Relaxed structures from a DFT study of B at the Σ5 (210)[001] symmetric tilt grain boundary in bcc W

They can include metastable forms and reference structures, such as a clean host or a free molecule. Learned potentials proposed many of the starting structures, and made any amorphous part.

A slab (W146), relaxed in r2SCAN with the first 21 atoms held:
146
Lattice="12.676 0 0 0 7.0861 0 0 0 38.6" pbc="T T F"
W 5.509 6.376 17.733
W 2.324 6.441 17.822
W 8.72 6.402 17.778
W 11.882 6.481 17.849
W 0.792 4.147 18.247
W 3.969 4.187 18.225
W 7.107 4.219 18.223
W 10.26 4.182 18.231
W 5.672 1.766 18.973
W 8.247 1.747 19.135
W 3.168 1.678 19.284
W 10.762 1.746 19.426
W 0.662 1.762 19.589
W 5.533 4.149 20.318
W 2.357 4.187 20.337
W 8.745 4.184 20.334
W 11.898 4.22 20.34
W 4.002 6.439 20.74
W 7.122 6.482 20.714
W 0.82 6.38 20.831
W 10.286 6.406 20.784
W 2.348 4.796 6.456
W 5.447 4.932 6.5
W 11.941 4.935 6.506
W 0.788 2.867 7.081
W 3.917 2.869 7.074
W 7.054 2.9 7.112
W 10.334 2.901 7.118
W 2.354 0.737 7.741
W 5.551 0.767 7.71
W 11.831 0.766 7.724
W 8.693 0.816 7.751
W 0.772 5.678 8.398
W 3.935 5.679 8.39
W 7.123 5.71 8.386
W 10.263 5.71 8.393
W 5.524 3.547 9.141
W 8.694 3.591 9.109
W 2.352 3.537 9.163
W 11.86 3.549 9.151
W 0.765 1.404 9.827
W 3.938 1.404 9.818
W 7.117 1.427 9.816
W 10.272 1.428 9.827
W 5.533 6.381 10.522
W 8.695 6.381 10.532
W 11.851 6.381 10.538
W 2.349 6.378 10.578
W 7.114 4.268 11.244
W 0.765 4.266 11.269
W 3.937 4.267 11.254
W 10.275 4.269 11.259
W 5.52 2.132 11.947
W 8.697 2.144 11.942
W 2.349 2.136 11.965
W 11.864 2.135 11.964
W 7.113 0.014 12.645
W 0.766 0.016 12.687
W 3.929 0.013 12.659
W 10.285 0.017 12.669
W 2.348 4.978 13.401
W 5.522 4.985 13.37
W 8.697 4.987 13.385
W 11.863 4.986 13.398
W 3.936 2.855 14.049
W 7.11 2.86 14.029
W 0.767 2.857 14.088
W 10.279 2.86 14.067
W 2.342 0.713 14.797
W 5.522 0.709 14.76
W 8.702 0.715 14.773
W 11.864 0.72 14.818
W 3.937 5.697 15.517
W 7.11 5.695 15.504
W 10.281 5.709 15.538
W 0.766 5.717 15.57
W 5.537 3.549 16.149
W 2.368 3.556 16.178
W 8.676 3.559 16.163
W 11.853 3.563 16.182
W 3.956 1.41 16.803
W 7.111 1.399 16.759
W 10.229 1.432 16.881
W 0.778 1.456 16.981
W 5.546 1.458 21.585
W 8.774 1.433 21.68
W 2.374 1.413 21.764
W 11.896 1.402 21.803
W 0.793 3.548 22.411
W 3.958 3.566 22.394
W 7.148 3.56 22.375
W 10.328 3.565 22.405
W 2.391 5.701 23.048
W 5.561 5.72 22.995
W 8.724 5.711 23.026
W 11.894 5.697 23.06
W 0.807 0.714 23.809
W 3.987 0.715 23.762
W 7.14 0.723 23.75
W 10.302 0.713 23.784
W 2.392 2.86 24.518
W 5.56 2.861 24.477
W 8.725 2.861 24.495
W 11.895 2.862 24.533
W 0.806 4.986 25.182
W 3.978 4.992 25.18
W 7.14 4.984 25.153
W 10.307 4.993 25.19
W 2.397 0.015 25.909
W 5.565 0.019 25.879
W 8.716 0.018 25.893
W 11.895 0.014 25.918
W 0.807 2.146 26.62
W 3.979 2.131 26.597
W 7.141 2.148 26.601
W 10.306 2.13 26.604
W 2.392 4.271 27.313
W 5.562 4.271 27.297
W 8.722 4.272 27.303
W 11.896 4.271 27.32
W 0.806 6.385 28.014
W 7.141 6.383 27.995
W 3.978 6.387 28.05
W 10.308 6.387 28.058
W 2.388 1.422 28.738
W 5.565 1.421 28.727
W 8.719 1.422 28.731
W 11.9 1.422 28.743
W 10.309 3.55 29.403
W 0.806 3.587 29.443
W 3.977 3.551 29.398
W 7.143 3.587 29.429
W 2.396 5.694 30.184
W 5.557 5.691 30.178
W 8.729 5.692 30.181
W 11.891 5.693 30.188
W 0.805 0.773 30.804
W 3.975 0.815 30.849
W 7.143 0.77 30.788
W 10.311 0.814 30.856
W 2.41 2.867 31.44
W 5.546 2.865 31.435
W 8.739 2.864 31.439
W 11.878 2.866 31.443
W 3.98 4.884 32.028
W 10.307 4.883 32.03
